Simulation summary

Li2BaCaBi2 (C2/m) by r2SCAN meta-GGA -> K0 32 GPa
Ta7Ni6 (R-3m) by MACE-MPA-0 (machine-learned potential) -> K0 216 GPa
Cs2Pb2I3Br3 (Pmc21) by PET-MAD-S 1.6 (machine-learned potential) -> K0 14 GPa
Mg5AgIn4 (P4/mmm) by PET-OMat-S (machine-learned potential) -> K0 45 GPa
Cu3AgSi2S2Se4 (P1) by PET-OMAD-S (machine-learned potential) -> K0 70 GPa
ZnInPSe (R3m) by DFT (PBEsol) -> K0 65 GPa
Ti5RhPd4 (P4/mmm) by DFT (PBEsol) -> K0 180 GPa
double perovskite La2NiPtO6 by DFT (PBEsol) -> K0 173 GPa